Q: What does HSE06 give for the (100) MnCu4S5 surface (space group I-4) (12.1 Å thick)?
A: The computed bandgap is 0.0 eV.

Task: estimate the HSE06 result for the (010) surface of In2MnZr2S6 (space group C2/m) (5.4 Å film) (remark: not the ground state).
Answer: computed bandgap 0.8 eV

Task: estimate the HSE06 result for the (101) Nb3IrPt2 surface (space group P4/mmm) (5.5 Å thick).
Answer: computed bandgap 0.0 eV

Task: estimate the LDA result for a sheet of Mo2SeTe3 (space group Cm) (2 layers).
Answer: computed bandgap 0.9 eV

Q: What does PBEsol give for CsTlO2 (space group C2/m)?
A: The computed bandgap is 1.1 eV.

Task: estimate the HSE06 result for the (110) Rb2IrO2F4 surface (space group C2/m) (10.3 Å thick) (remark: doubtful: the cells may be in different spin or electronic states, so their differences needn't come from the stated change).
Answer: computed bandgap 1.8 eV

Task: estimate the rVV10 result for a sheet of Ni5AlSe2 (space group I4/mmm) (1L).
Answer: computed bandgap 0.0 eV

Task: estimate the HISS result for the (11-20) NbWSi2C4 surface (space group P3m1) (6.3 Å thick).
Answer: computed bandgap 0.0 eV